compound  symmetry  system  theory  remark  result
amorphous mixed oxide of indium, gallium and zinc in the atomic proportions 1:2:1  -  O atom (bonded to 3 In and 1 Ga; to 2 In and 1 Ga without the defect; 3.41 Å from the defect) at interstitial H (charge +1; as a hydroxyl; nearest metals In at 2.7 Å, Ga at 2.9 Å, In at 2.9 Å, Ga at 3.2 Å and Ga at 3.3 Å)  r2SCAN meta-GGA  such values missed their lab check; a learned potential made the glass; includes a lasting rearrangement of the glass  ¹⁷O C_Q -2.47 MHz; quadrupolar asymmetry parameter η_Q 0.84
freestanding (100)-oriented rutile TiO2 (P42/mnm) film 2 cation layers thick  -  without adsorbed species  r2SCAN+rVV10  not checked against measurements; the film left that phase as it relaxed, and what it became depends on the search  avg. bond length (cation layer no. 1 from the surface, top/bottom avg.) 1.869 angstrom
pseudomorphic Ru on Ag(110)  -  -  rev-vdW-DF2  the same calculation in r2SCAN+rVV10 missed its lab check on wetting; two layers have merged into one denser, buckled layer  layer-resolved formation energy per atom, ML 3, relative to unstrained bulk metal 0.32 eV
the gas-phase dissociative electron attachment e⁻ + SiMe(NMe2)2 → Si(NMe2)2 + CH3⁻  -  -  PBE0-D3(BJ)//ωB97X-D3(BJ)  not checked against measurements  reaction threshold energy from thermochemistry at 0 K 1.94 eV
gaseous Ti(SH)2  -  name: bis(sulfanyl)titanium  ωB97X-D3(BJ)  -  q_Hirshfeld(Ti) 0.42 e; q_Hirshfeld per SH ligand -0.21 e; Hirshfeld spin population ρ_spin(Ti) 1.95; Hirshfeld spin population on each sulfanyl ligand 0.03
BH3 on trimethylsilylated α-cristobalite SiO2(101) (2.4 OSiMe3 and 2.4 OH per nm²)  -  coverage 0.61 per nm², reacted: BCH6 (with CH3 from the surface, on Si)  RPBE-D3//r2SCAN+rVV10  not checked against measurements; one of several forms of this termination; counts from the monomer, though the vapour can be largely dimers; other products may be lower  reactive adsorption energy E_ads vs. gas-phase adsorbate (more negative = stronger binding) -0.88 eV
a shorted capacitor of wurtzite Al0.67Sc0.33N (0001) between Rh(111) electrodes  -  8 cation planes thick, ordered alloy with zigzag chains of the rarer cation, fcc Rh strained to fit the film, abrupt single-domain model  RPBE on r2SCAN+rVV10 geometries  the same calculation in r2SCAN+rVV10 missed its lab check; includes any change in the interface's bonding  change in electron Schottky barrier height on polarization reversal (P away from minus toward the electrode) -0.08 eV
Y-doped wurtzite Al0.67Sc0.33N with Y on 8.33% of cation sites  -  (0001) monodomain film, in-plane biaxial strain +2%, a single quasi-random Al28Sc16Y4N48 configuration  r2SCAN+rVV10  not checked against measurements  e33 3.32 C/m2; e31 -0.75 C/m2; e15 -0.14 C/m2; piezoelectric modulus e31,f of a laterally clamped film -3.53 C/m2
β-Ga2O3  C2/m  Ag on Ga's site, in its lowest form at each charge  DD-r2SCAN  not checked against measurements  charge-state transition level (+1/0) referenced to the VBM 1.52 eV; shift per unit pressure of the (+1/0) defect level measured from the valence band edge, E_T − E_V 14 meV/GPa; d(E_C − E_T)/dp, +1/0 level 31 meV/GPa
bare (0001)-oriented ruthenium surface  -  surface Ru atom (bonded to 9 Ru, and to 2 C and Mg of the adsorbate; 0.1 Å above the adsorbate-free surface's top heavy atom; one of 2 alike) beside intact adsorbed MgCp2, surface concentration Γ = 0.99 nm⁻²  PBEsol ΔSCF on r2SCAN+rVV10 geometries  its lab check passed, but had no case like this; partly dissociated, with a bond stretched by over 18%  Ru 3d5/2 core-level binding energy (CLBE, Fermi-level reference, aligned to one measured peak) 279.80 eV; Ru 3d5/2 CLS relative to the substrate component -0.19 eV
Si at the Al Σ11 (113) symmetric tilt GB with [1-10] tilt axis (fcc)  -  one solute per 0.93 nm² of boundary area  r2SCAN meta-GGA  not checked against measurements  energy change on moving the solute from a substitutional site in bulk Al to the free-surface site where cleavage leaves it -0.39 eV
reaction Ir(CH2CHCH2)3(g) + 3/2 H2(g) → Ir(s) + 3 CH3CHCH2(g)  -  -  CCSD(T) with measured sublimation enthalpies  -  reaction enthalpy at 298 K -1.79 eV
freestanding (100)-oriented HfO2 thin film 6 cation layers thick, cut from the ferroelectric orthorhombic Pca2_1 phase  -  polar axis c, 1×2 cell, bare, doped with 1 Al for Hf and 1 interstitial H per 51 Å² cell, dopants in the middle layers  PBEsol on r2SCAN+rVV10 geometries  not checked against measurements; the doped film is only metastable  solution energy (corundum and H2O consumed, monoclinic HfO2 formed) 0.481 eV per Al; size of the change in the vacuum-level discontinuity caused by doping 0.09 eV
InGaZnO4 (amorphous, quench rate = 270 K/ps)  -  In atom (bonded to 6 O at 2.07 to 2.62 Å), non-defective cell, melt-quench realization 4  r2SCAN with semicore states  such values missed their lab check, which had only other elements; a learned potential made the glass  ¹¹⁵In quadrupole coupling C_Q (eQV_zz/h) 323 MHz
zinc-blende SiGe  F-43m  Ir on Si's site, an ordered alloy, in its lowest form at each charge  HSE06 hybrid DFT  not checked against measurements  one third of the trace of the isotropic elastic dipole tensor, Tr(P)/3, in the +1 charge state with the Fermi energy at the valence-band edge (positive if the defect expands the lattice) -0.2 eV
freestanding (-111)-oriented monoclinic HfO2 (P21/c) thin film with a thickness of 6 cation layers  -  2 substitutional Sm (Hf site, central layers) and 1 V_O per 44 Å² supercell, clean slab  PBEsol on r2SCAN+rVV10 geometries  not checked against measurements  solution energy (taking up bixbyite Sm2O3 and giving off monoclinic HfO2) 0.838 eV per Sm; size of the change in the vacuum-level discontinuity caused by doping 0.57 eV
sapphire (aluminum(III) oxide)  -  pair made of a Cl substitutional on O and the Al vacancy, charge +1, spin 1/2, about C1 symmetry, nucleus: Al with 6 O at 1.82 to 2.01 Å, 1.88 Å from the atom with the most spin  HSE06 hybrid DFT  the ground state is unsure; the isotropic part lacks core polarization  aluminum-27 A-tensor principal value closest to zero -12.0 MHz; aluminum-27 A-tensor principal value ranked second by magnitude -16.8 MHz; aluminum-27 A-tensor principal value with the largest magnitude -16.9 MHz
Si(100)-(2×1) slab fully H-capped at the dimers, one H per dimer atom  -  etch step (*Si)2(*SiH)SiH + H(g) → (*Si)2SiH2 + *SiH (H• breaking the Si-Si dimer bond; doped with As; As in place of a subsurface Si, two bonds from the site), simulation cell with a 1.18 nm² cross-section parallel to the surface  r2SCAN+rVV10  not checked against measurements  reaction energy from the separated reactants to the product -1.84 eV; minimum ΔE_rxn over the sites sampled (separated reactants → product) -1.91 eV
the gas-phase dissociative electron attachment e⁻ + SiCl(NH2) → SiCl + NH2⁻  -  -  ωB97M-V//ωB97X-D3(BJ)  not checked against measurements  reaction threshold energy from thermochemistry at 0 K 3.90 eV
Ga/Ta co-substituted Pca2₁ ZrO2 (Ga on 3.12% of cation sites, Ta on 3.12% of cation sites)  -  at zero stress, one Zr30GaTaO64 SQS realization, spatially uniform switching, roles of polar and spacer layers exchanged  GGA-PBEsol  not checked against measurements; another path to the same state is lower  activation barrier for ferroelectric switching 85.5 meV per formula unit
the gas-phase reaction [Zr(NEtMe)4]2 → 2 Zr(NEtMe)4  -  -  ωB97M(2)//PBE0-D3(BJ)  not checked against measurements  298 K dissociation enthalpy 70.3 kJ mol⁻¹
diamond-cubic germanium  -  substitutional Y, at the measured lattice, charge +1, atom: Ge with 4 Ge at 2.44 to 2.63 Å and 1 Y at 2.89 Å, 2.9 Å from the defect  r2SCAN meta-GGA  -  ground-state partial charge on germanium from Bader analysis -0.19 e; change in Ge Bader charge relative to the perfect crystal -0.19 e
reaction Zn(Me-amd)* → Zn* + Me-amd* on Ni(111)  -  Me-amd: N,N'-dimethylacetamidinate  harmonic transition-state theory on optB88-vdW//rev-vdW-DF2  the same calculation in rev-vdW-DF2 missed its lab check on barriers  log10 k_f(200 °C) in s⁻¹ 9.6; log10 k_f(300 °C) in s⁻¹ 9.9; log10 k_f(400 °C) in s⁻¹ 10.2; log10 of the reverse rate constant in s⁻¹ at 300 °C, per site at unit coverages 6.7
gas-phase reaction In(OiPr)3 → In(OH)(OiPr)2 + propene  -  -  transition-state theory on ωB97M-V//PBE0-D3(BJ)  not checked against measurements  log10 of the high-pressure-limit rate constant in s⁻¹ at 200 °C -13.7; log10 of the high-pressure-limit rate constant in s⁻¹ at 300 °C -8.7; log10 of the high-pressure-limit rate constant in s⁻¹ at 400 °C -5.2